Computed values

tetragonal AgPd2Sc2 (space group P4/mbm)
functional: DFT-r2SCAN
reflectance at 450 nm: 41 %
reflectance at 550 nm: 47 %
reflectance at 633 nm: 54 %
reflectance at 650 nm: 54 %

C13H16ClNOS (space group P-1)
functional: r2SCAN + SOC
magnitude of the valence-band spin splitting: 0.00 meV
k-linear spin-splitting coefficient of the valence band: 0.00 eV Å
spin splitting of the conduction band: 0.00 meV
coefficient α of the linear-in-k spin splitting in the conduction band: 0.00 eV Å

trigonal Ga2Rh3Zr (space group P-3m1)
functional: DFT-r2SCAN
L*: 73
color coordinate a*: 3
CIELAB b*: 3
CIELAB chroma C*: 4

cubic RhYTe (space group F-43m)
functional: DFT-HSE06
computed E_g: 0.89 eV

TiRhIrGa (space group I-4m2)
functional: DFT-r2SCAN
density of states at the Fermi level with spin-orbit coupling: 0.26 per eV per atom

tetragonal K2TeBr6
functional: r2SCAN+rVV10
centroid of the occupied Br 4p PDOS (E_VBM = 0): -1.73 eV

hexagonal Pd3RuSc10 (space group P63/mmc)
functional: DFT-r2SCAN
⟨q_Bader⟩(Ru): -3.19 e
⟨q_Bader⟩(Pd): -2.37 e

Pd4AuBi (space group C2/m)
functional: DFT-r2SCAN
density of states at the Fermi level: 0.44 per eV per atom

monoclinic RhSc2Si3 (space group Cm)
functional: DFT-r2SCAN
small-sphere absorption in water over the 400–700 nm range: 14 μm²/μm³
small-sphere absorption in water over the 700–1350 nm range: 4.7 μm²/μm³

hexagonal Co4HoB (space group P6/mmm)
functional: DFT-r2SCAN
d_NN(Co–B): 2.04 Å
minimum Co–Co interatomic distance: 2.41 Å
d_NN(Ho–B): 2.88 Å
d_NN(Ho–Co): 2.88 Å

Cu2MnS3 (space group C2/m)
functional: DFT-r2SCAN
formation energy: -0.50 eV atom⁻¹

monoclinic Ga4Ag5Ba2 (space group C2/m)
functional: DFT-r2SCAN
mean Bader basin volume V_Bader of Ba: 29.1 Å³
mean Bader basin volume V_Bader of Ag: 24.9 Å³
mean Bader basin volume V_Bader of Ga: 20.4 Å³

KLi2SbI6 (space group R-3)
functional: r2SCAN+rVV10 shifted to the HSE06 gap
absorption threshold for vertical transitions at α = 1 μm⁻¹: 3.37 eV
computed onset–gap separation (E_onset − E_gap): 0.07 eV
absorption threshold for vertical transitions at α = 10 μm⁻¹: 3.37 eV
coefficient of direct absorption for 589 nm light: 0.00 per μm
ideal solar cell efficiency for a 0.5 μm thick absorber with direct absorption only: 1.9 %

monoclinic AlGa2Ba2 (space group C2/m)
functional: DFT-r2SCAN
L*: 78
color coordinate a*: -1
CIELAB b*: -2
CIELAB chroma C*: 3

monoclinic AlAu6Pd2 (space group C2/m)
functional: DFT-r2SCAN
principal component of the electric field gradient at the palladium site: 5.84 ×10²¹ V/m²
palladium electric field gradient (EFG) asymmetry parameter: 0.30
magnitude of the Pd quadrupole coupling constant: 93.2 MHz
highest Pd NQR frequency: 27.5 MHz
principal component of the electric field gradient at the aluminum site: 2.23 ×10²¹ V/m²
aluminum electric field gradient (EFG) asymmetry parameter: 0.76

Fe3Ni (space group Fm-3m)
functional: DFT-r2SCAN
C11: 267 GPa
C12: 146 GPa
C44: 123 GPa